First-principles data

## Ru at the Σ11 (113)[1-10] symmetric tilt grain boundary in bcc Mo, substituting for Mo 2.3 Å from the boundary plane, one solute atom per 0.99 nm²
r2SCAN results
remark: this method missed its lab check
segregation energy from a substitutional site in bulk Mo (negative if bound): -0.71 eV